Computed values

Formula & Space group & Case & Theory & Wire-grid extinction ratio at 225 nm [dB] & Wire-grid transmittance at 225 nm [%] \\
\hline
BaO4Ru & P21/c, #14 & gap: HSE06, wavelength: 225, period: 100, width: 30, height: 150 & Meep, on r²SCAN with the gap of HSE06 & 9.5 & 64 \\
SnVO4 & Cmmm & gap: HSE06, wavelength: 225, period: 100, width: 30, height: 150 & Meep, on r²SCAN+U with the gap of HSE06 & 32.9 & 39 \\
AgCu4Tm & F-43m, #216 & gap: HSE06, wavelength: 225, period: 100, width: 30, height: 150 & Meep, on r²SCAN & 22.6 & 38 \\